Q: What does r²SCAN+U give for Ga4Sc2FeCu5O13 [P-6m2]?
A: The total magnetic moment per atom is 0.00 μB per atom.

Q: What does r²SCAN+rVV10 give for AgInSe2 [P3m1]?
A: The total magnetic moment per atom is 0.00 μB per atom.

Q: What does r2SCAN give for Ag2ScRuO5 [I4mm]?
A: The total magnetic moment per atom is 0.00 μB per atom.

Q: What does r²SCAN+rVV10 give for Ag3Sn7 [Im-3m]?
A: The total magnetic moment per atom is 0.00 μB per atom.

Task: estimate the r²SCAN+rVV10 result for ZrIr4S8 [P-3m1].
Answer: total magnetic moment per atom 0.00 μB per atom

Task: estimate the r2SCAN result for Al12La5 [I-4m2].
Answer: total magnetic moment per atom 0.00 μB per atom

Task: estimate the r2SCAN result for GaZnMn6Nb2Zr2 [P-3m1].
Answer: total magnetic moment per atom 0.00 μB per atom

Q: What does r²SCAN+U give for OsFeNa2O6 [P21/c]?
A: The total magnetic moment per atom is 0.40 μB per atom.

Task: estimate the r2SCAN result for NbGe5 [P1].
Answer: total magnetic moment per atom 0.00 μB per atom

Q: What does r²SCANh give for Ti2ON2 [P1]?
A: The total magnetic moment per atom is 0.00 μB per atom.

Task: estimate the r²SCAN+rVV10 result for rutile HfO2 [P42/mnm].
Answer: total magnetic moment per atom 0.00 μB per atom

Task: estimate the r²SCAN+rVV10 result for Sc2Si5Sb3 [C2/m].
Answer: total magnetic moment per atom 0.00 μB per atom

Q: What does r2SCAN give for In3CuAs2Se2 [P-4m2]?
A: The total magnetic moment per atom is 0.00 μB per atom.

Task: estimate the r2SCAN result for Mo9Ge [P21/m].
Answer: total magnetic moment per atom 0.00 μB per atom

Task: estimate the r²SCAN+rVV10 result for NbAsS5 [P-1].
Answer: total magnetic moment per atom 0.00 μB per atom

Task: estimate the r2SCAN result for Rb2ThIrO6 [P63mc] (remark: the magnetic order is undecided).
Answer: total magnetic moment per atom 0.00 μB per atom

Q: What does r2SCAN give for CrCoP [Pnma] (remark: the magnetic order is undecided)?
A: The total magnetic moment per atom is 0.47 μB per atom.

Q: What does r²SCAN+rVV10 give for WScAs3 [Cmc21]?
A: The total magnetic moment per atom is 0.00 μB per atom.

Task: estimate the r²SCAN+U+rVV10 result for YVI5 [Cmcm].
Answer: total magnetic moment per atom 0.00 μB per atom

Q: What does r2SCAN give for tantalum dinitride [Pcca]?
A: The total magnetic moment per atom is 0.00 μB per atom.

Task: estimate the r2SCAN result for W3Ge2 [I4/mmm].
Answer: total magnetic moment per atom 0.00 μB per atom

Task: estimate the r2SCAN result for BiTlNi3S2 [R-3m].
Answer: total magnetic moment per atom 0.00 μB per atom

Task: estimate the r2SCAN result for Ta3C2 [P4/nmm].
Answer: total magnetic moment per atom 0.00 μB per atom

Q: What does r2SCAN give for SmCr2Si2 [I4/mmm] (remark: 4f moments left out)?
A: The total magnetic moment per atom is 0.00 μB per atom.